[r2SCAN] Fe3Ru (P4/mmm, no. 123): CIELAB lightness = 80, CIELAB a* = 1, b* = 1, C* (CIELAB color) = 2
[r²SCAN+rVV10] La6Ir2TeSe3 (C2/m): CIELAB lightness = 60, CIELAB a* = -3, b* = -10, C* (CIELAB color) = 11
[r2SCAN] LaMgSn (P63/mmc, no. 194): CIELAB lightness = 72, CIELAB a* = 4, b* = -7, C* (CIELAB color) = 8
[r2SCAN] Al4CoIrNi2 (R-3m, no. 166): CIELAB lightness = 73, CIELAB a* = 4, b* = 6, C* (CIELAB color) = 8
[r2SCAN] ScTiPt6 (P4/mmm): CIELAB lightness = 83, CIELAB a* = -5, b* = 0.00, C* (CIELAB color) = 5
[r2SCAN] Co2PtSi4 (R-3m, no. 166): CIELAB lightness = 75, CIELAB a* = 3, b* = 10, C* (CIELAB color) = 11
[r2SCAN] Ag3Ca2Sn4Zn (P-4m2, no. 115): CIELAB lightness = 76, CIELAB a* = 1, b* = -5, C* (CIELAB color) = 5
[r2SCAN] NiTi2Zr (Cmcm, no. 63): CIELAB lightness = 79, CIELAB a* = 3, b* = 3, C* (CIELAB color) = 4